aqueous [Ni(C6H6NO6)(H2O)2]⁻, octahedral, triplet, ligand bound by 1 amine N and 3 carboxyl O; ligand, in any protonation state: nitrilotriacetate by B3LYP-D4/C-PCM with no outer waters → Ni–O(carboxy) bond length, shortest 2.033 angstrom, longest bonded Ni–O(carboxy) distance 2.068 angstrom, nickel–amine nitrogen bond length 2.091 angstrom, r_min(Ni–O_water) 2.108 angstrom, longest Ni–water bond distance 2.142 angstrom